First-principles data

RPBE//r²SCAN+rVV10 run on O-covered Ag(100) at a coverage of 6.0 O atoms/nm², starting from the clean surface, reaction H2O(g) → O(surface) + H2(g), 1.33 nm² surface cell (remark: r2SCAN+rVV10 missed its lab check) finished: average reaction energy from zero to this coverage = 2.21 eV